Within r2SCAN, MoIn2O6 [P321] is found to have an atomic volume of 12.2 Å3/atom.
Within HSE06, Mo2MgO4 [Fd-3m] is found to have a calculated E_g^dir of 2.59 eV.
TaCu3O4 [I-4] was studied in r2SCAN, where its ΔH_f equals -1.60 eV atom⁻¹.
Within r2SCAN+U, LaGa3O6 [P42/nmc] (no spin) is found to have an atomic volume of 10.9 Å3/atom.